Computed values

At the scalar-relativistic r²SCAN level, the isolated neutral Rb–Ba diatomic system (lowest electronic state found, spin-unrestricted) (remark: spin-contaminated, so the true ground state's may differ) shows a net number of unpaired spins (3.25 Å apart) of 1, a net number of unpaired spins (3.5 Å apart) of 1 and a net number of unpaired spins (3.75 Å apart) of 1.

At the scalar-relativistic ωB97M-V level, the isolated neutral Ge–Zr diatomic system (lowest electronic state found, spin-unrestricted) (remark: unlike r2SCAN's) shows a net number of unpaired spins (1.5 Å apart) of 0.00 and a net number of unpaired spins (1.6 Å apart) of 0.00.

At the scalar-relativistic r²SCAN level, the isolated neutral Na–Ar diatomic system (lowest electronic state found, spin-unrestricted) shows a net number of unpaired spins (1.1 Å apart) of 1, a net number of unpaired spins (1.2 Å apart) of 1, a net number of unpaired spins (1.3 Å apart) of 1, a net number of unpaired spins (1.4 Å apart) of 1, a net number of unpaired spins (1.5 Å apart) of 1 and a net number of unpaired spins (1.6 Å apart) of 1.

At the scalar-relativistic ωB97M-V level, the isolated neutral Rb–Ag diatomic system (lowest electronic state found, spin-unrestricted) (remark: unlike r2SCAN's) shows a net number of unpaired spins (0.45 Å apart) of 2, a net number of unpaired spins (0.5 Å apart) of 0.00, a net number of unpaired spins (0.6 Å apart) of 0.00 and a net number of unpaired spins (0.7 Å apart) of 0.00.

According to scalar-relativistic r²SCAN, the isolated neutral Na–Sc diatomic system (lowest electronic state found, spin-unrestricted) (remark: spin-contaminated, so the true ground state's may differ) has a net number of unpaired spins (0.2 Å apart) of 0.00, a net number of unpaired spins (1 Å apart) of 0.00, a net number of unpaired spins (1.1 Å apart) of 0.00 and a net number of unpaired spins (1.2 Å apart) of 0.00.

At the scalar-relativistic r²SCAN level, the isolated neutral Si–Ir diatomic system (lowest electronic state found, spin-unrestricted) shows a net number of unpaired spins (2 Å apart) of 1.

According to scalar-relativistic r²SCAN, the isolated neutral Ne–Cd diatomic system (lowest electronic state found, spin-unrestricted) has a net number of unpaired spins (1.8 Å apart) of 0.00, a net number of unpaired spins (2 Å apart) of 0.00, a net number of unpaired spins (2.2 Å apart) of 0.00, a net number of unpaired spins (2.4 Å apart) of 0.00, a net number of unpaired spins (2.6 Å apart) of 0.00 and a net number of unpaired spins (2.8 Å apart) of 0.00.

According to scalar-relativistic PBE0, an isolated pair of neutral In and Pt atoms (lowest electronic state found, spin-unrestricted) (remark: unlike r2SCAN's) has a net number of unpaired spins (0.5 Å apart) of 3.

At the scalar-relativistic r²SCAN level, the isolated neutral Ni–Re diatomic system (lowest electronic state found, spin-unrestricted) shows a net number of unpaired spins (0.8 Å apart) of 3, a net number of unpaired spins (0.9 Å apart) of 3, a net number of unpaired spins (1 Å apart) of 3, a net number of unpaired spins (1.1 Å apart) of 3, a net number of unpaired spins (1.2 Å apart) of 3 and a net number of unpaired spins (1.3 Å apart) of 3.

According to scalar-relativistic ωB97M-V, the isolated neutral B–Y diatomic system (lowest electronic state found, spin-unrestricted) (remark: unlike r2SCAN's) has a net number of unpaired spins (0.35 Å apart) of 0.00 and a net number of unpaired spins (1.8 Å apart) of 0.00.

At the scalar-relativistic r²SCAN level, an isolated pair of neutral Cr and Nb atoms (lowest electronic state found, spin-unrestricted) (remark: spin-contaminated, so the true ground state's may differ) shows a net number of unpaired spins (1.8 Å apart) of 1 and a net number of unpaired spins (2 Å apart) of 1.

At the scalar-relativistic r²SCAN level, an isolated pair of neutral Cl and Xe atoms (lowest electronic state found, spin-unrestricted) shows a net number of unpaired spins (0.3 Å apart) of 3, a net number of unpaired spins (0.35 Å apart) of 3, a net number of unpaired spins (0.4 Å apart) of 1, a net number of unpaired spins (0.45 Å apart) of 1, a net number of unpaired spins (0.5 Å apart) of 3 and a net number of unpaired spins (0.6 Å apart) of 3.

At the scalar-relativistic r²SCAN level, the isolated neutral Mg–Ta diatomic system (lowest electronic state found, spin-unrestricted) shows a net number of unpaired spins (2.2 Å apart) of 5, a net number of unpaired spins (2.4 Å apart) of 5 and a net number of unpaired spins (2.6 Å apart) of 5.

According to scalar-relativistic r²SCAN, an isolated pair of neutral C and I atoms (lowest electronic state found, spin-unrestricted) (remark: the basis may hold a barely bound electron too tightly) has a net number of unpaired spins (0.15 Å apart) of 1.

At the scalar-relativistic r²SCAN level, the isolated neutral Rh–Hf diatomic system (lowest electronic state found, spin-unrestricted) (remark: spin-contaminated, so the true ground state's may differ) shows a net number of unpaired spins (0.9 Å apart) of 1 and a net number of unpaired spins (1.2 Å apart) of 1.

At the scalar-relativistic LDA level, the isolated neutral Nb–Tc diatomic system (lowest electronic state found, spin-unrestricted) (remark: unlike r2SCAN's) shows a net number of unpaired spins (0.3 Å apart) of 0.00, a net number of unpaired spins (0.4 Å apart) of 2, a net number of unpaired spins (0.5 Å apart) of 0.00 and a net number of unpaired spins (0.7 Å apart) of 0.00.